Calculated properties

Within DFT-PBEsol, the (110) surface of zinc-blende BP in F-43m (11.2 Å film) is found to have a γ_surf of 2.19 J m⁻².